First-principles data

r2SCAN predicts that a Zn atom (bonded to 5 O; 3.03 Å from the defect) at an O vacancy (charge +2; the missing O was bonded to 4 Zn; nearest metals Zn at 1.9 Å, Zn at 2.0 Å, Zn at 2.3 Å, Zn at 2.4 Å and Ga at 2.9 Å) in amorphous oxide of Ga and Zn in the atomic ratio 1:5 (remark: not checked against measurements; a learned potential made the glass; without the cell's charged background, about 0.2 eV higher per unit of positive charge; with the core hole its sign may differ) has an initial-state chemical shift of the Zn 1s binding energy from its mean in the defect-free film of -0.29 eV and a Zn 1s binding energy shift without final-state effects, relative to the same atom in the absence of the defect of -0.09 eV.
r2SCAN gives a Zn atom (bonded to 4 O; 3.25 Å from the defect) at interstitial H (charge -1; as a hydroxyl; nearest metals Zn at 2.5 Å, Zn at 2.6 Å, Zn at 2.7 Å, Zn at 2.7 Å and Zn at 2.8 Å) in amorphous oxide of In and Zn in the atomic ratio 1:3 (remark: not checked against measurements; a learned potential made the glass; it may ionize in a larger cell; metals trap two of the electrons, and in HSE06 such forms are almost never as stable as charge +1; includes a lasting rearrangement of the glass; without the cell's charged background, about 0.2 eV higher per unit of positive charge; with the core hole its sign may differ) an initial-state chemical shift of the Zn 1s binding energy from its mean in the defect-free film of 0.28 eV and a Zn 1s binding energy shift without final-state effects, relative to the same atom in the absence of the defect of 0.11 eV.
r2SCAN gives a Zn atom (bonded to 4 O; 3.18 Å from the defect) at an O vacancy holding one H (charge -1; as H on metal; the missing O was bonded to 4 Zn; nearest metals Zn at 1.7 Å, Zn at 1.7 Å, Zn at 1.9 Å, Zn at 2.3 Å and Zn at 3.2 Å) in amorphous oxide of In and Zn in the atomic ratio 1:2 (remark: not checked against measurements; a learned potential made the glass; it may ionize in a larger cell; metals trap two of the electrons, and in HSE06 such forms are almost never as stable as charge +1; without the cell's charged background, about 0.2 eV higher per unit of positive charge; with the core hole its sign may differ) an initial-state chemical shift of the Zn 1s binding energy from its mean in the defect-free film of 0.08 eV and a Zn 1s binding energy shift without final-state effects, relative to the same atom in the absence of the defect of 0.01 eV.
r2SCAN predicts that a Zn atom (bonded to 4 O; 3.59 Å from the defect) at an O vacancy holding one H (charge -1; as H on metal; the missing O was bonded to 3 Ga; nearest metals Ga at 1.5 Å, Ga at 1.9 Å, Ga at 2.0 Å, Zn at 2.5 Å and Zn at 3.4 Å) in amorphous oxide of Ga and Zn in the atomic ratio 1:2 (remark: not checked against measurements; a learned potential made the glass; it may ionize in a larger cell; metals trap two of the electrons, and in HSE06 such forms are almost never as stable as charge +1; without the cell's charged background, about 0.2 eV higher per unit of positive charge; with the core hole its sign may differ) has an initial-state chemical shift of the Zn 1s binding energy from its mean in the defect-free film of -0.06 eV and a Zn 1s binding energy shift without final-state effects, relative to the same atom in the absence of the defect of -0.38 eV.
r2SCAN predicts that a Zn atom (bonded to 4 O; 2.82 Å from the defect) at interstitial H (charge -1; as a hydroxyl; nearest metals Ga at 2.4 Å, Zn at 2.5 Å, In at 2.6 Å, Zn at 2.8 Å and Zn at 2.8 Å) in a-InGaZnO (In:Ga:Zn = 1:3:2) (remark: not checked against measurements; a learned potential made the glass; metals trap two of the electrons, and in HSE06 such forms are almost never as stable as charge +1; without the cell's charged background, about 0.2 eV higher per unit of positive charge; with the core hole its sign may differ) has an initial-state chemical shift of the Zn 1s binding energy from its mean in the defect-free film of 0.06 eV and a Zn 1s binding energy shift without final-state effects, relative to the same atom in the absence of the defect of -0.12 eV.
r2SCAN predicts that a Zn atom (with a share of the trapped electrons; neighbours O at 2.00, 2.02 and 2.03 Å; nearest metal In at 2.58 Å; 2.36 Å from the defect) at interstitial H (charge -1; as a hydroxyl; nearest metals Zn at 2.4 Å, Ga at 2.4 Å, Zn at 2.4 Å, Zn at 2.7 Å and Ga at 3.1 Å) in a-InGaZnO (In:Ga:Zn = 2:1:3) (remark: not checked against measurements; a learned potential made the glass; it may ionize in a larger cell; metals trap two of the electrons, and in HSE06 such forms are almost never as stable as charge +1; without the cell's charged background, about 0.2 eV higher per unit of positive charge; with the core hole its sign may differ) has an initial-state chemical shift of the Zn 1s binding energy from its mean in the defect-free film of 0.66 eV and a Zn 1s binding energy shift without final-state effects, relative to the same atom in the absence of the defect of 0.74 eV.
r2SCAN gives a Zn atom (with a share of the trapped electrons; neighbours O at 2.03, 2.14, 2.21 and 2.49 Å; nearest metal Zn at 2.58 Å; 1.62 Å from the defect) at an O vacancy (charge 0; the missing O was bonded to 3 Zn; nearest metals Zn at 1.6 Å, Zn at 1.7 Å, Zn at 2.1 Å, Zn at 3.0 Å and Zn at 3.0 Å) in a-InGaZnO (In:Ga:Zn = 1:1:4) (remark: not checked against measurements; a learned potential made the glass; with the core hole its sign may differ) an initial-state chemical shift of the Zn 1s binding energy from its mean in the defect-free film of 0.53 eV and a Zn 1s binding energy shift without final-state effects, relative to the same atom in the absence of the defect of 0.85 eV.
r2SCAN predicts that a Zn atom (bonded to 4 O; 2.60 Å from the defect) at an O vacancy with one H 2.9 Å away (charge -1; as H on metal; the missing O was bonded to 1 Ga and 3 Zn; the metals nearest to the vacant site are Zn at 1.7 Å, Ga at 1.7 Å, Zn at 1.7 Å, Zn at 2.6 Å and Zn at 2.9 Å) in amorphous In-Ga-Zn oxide (In:Ga:Zn = 1:3:6) (remark: not checked against measurements; a learned potential made the glass; metals trap two of the electrons, and in HSE06 such forms are almost never as stable as charge +1; without the cell's charged background, about 0.2 eV higher per unit of positive charge; with the core hole its sign may differ) has an initial-state chemical shift of the Zn 1s binding energy from its mean in the defect-free film of 0.59 eV and a Zn 1s binding energy shift without final-state effects, relative to the same atom in the absence of the defect of 0.21 eV.
r2SCAN predicts that a Zn atom (bonded to 4 O; 3.42 Å from the defect) at an O vacancy (charge +2; the missing O was bonded to 3 Ga; nearest metals Ga at 2.7 Å, Ga at 2.7 Å, Ga at 3.3 Å, Zn at 3.3 Å and Ga at 3.3 Å) in amorphous Ga-Zn oxide (Ga:Zn = 2:1) (remark: not checked against measurements; a learned potential made the glass; without the cell's charged background, about 0.2 eV higher per unit of positive charge; with the core hole its sign may differ) has an initial-state chemical shift of the Zn 1s binding energy from its mean in the defect-free film of -0.33 eV and a Zn 1s binding energy shift without final-state effects, relative to the same atom in the absence of the defect of -0.09 eV.
r2SCAN predicts that a Zn atom (bonded to 4 O; to 5 O without the defect; 4.00 Å from the defect) at an O vacancy holding two H (charge 0; as two H on metals; the missing O was bonded to 4 Zn; nearest metals Zn at 1.7 Å, Zn at 2.0 Å, Zn at 2.1 Å, Zn at 2.6 Å and In at 3.1 Å) in amorphous oxide of In and Zn in the atomic ratio 1:5 (remark: not checked against measurements; a learned potential made the glass; with the core hole its sign may differ) has an initial-state chemical shift of the Zn 1s binding energy from its mean in the defect-free film of 0.10 eV and a Zn 1s binding energy shift without final-state effects, relative to the same atom in the absence of the defect of 0.04 eV.
r2SCAN gives a Zn atom (bonded to 4 O; 1.97 Å from the defect) at an O vacancy (charge 0; the missing O was bonded to 1 In and 2 Zn; nearest metals Zn at 1.9 Å, Zn at 2.0 Å, Ga at 2.7 Å, In at 2.7 Å and Zn at 3.5 Å) in a-InGaZnO (In:Ga:Zn = 1:1:2) (remark: not checked against measurements; a learned potential made the glass; with the core hole its sign may differ) an initial-state chemical shift of the Zn 1s binding energy from its mean in the defect-free film of 0.25 eV and a Zn 1s binding energy shift without final-state effects, relative to the same atom in the absence of the defect of 0.18 eV.
r2SCAN gives a Zn atom (bonded to 4 O; 3.72 Å from the defect) at an O vacancy holding two H (charge 0; as two H on metals; the missing O was bonded to 2 Ga and 1 Zn; nearest metals Ga at 1.8 Å, Ga at 2.1 Å, Zn at 2.1 Å, Ga at 3.5 Å and Zn at 3.7 Å) in amorphous oxide of Ga and Zn in the atomic ratio 1:1 (remark: not checked against measurements; a learned potential made the glass; with the core hole its sign may differ) an initial-state chemical shift of the Zn 1s binding energy from its mean in the defect-free film of 0.40 eV and a Zn 1s binding energy shift without final-state effects, relative to the same atom in the absence of the defect of -0.09 eV.